{"formula": "substitutional N at the O site in low-density amorphous InGaZnO4 (ρ = 5.24 g/cm³)", "case": "charge q = 0, N bound to two Ga atoms at 1.89 and 1.91 Å and one Zn atom at 1.96 Å", "xc": "r²SCAN", "remark": "a learned potential made the glass", "Bader charge of that N [e]": -1.19}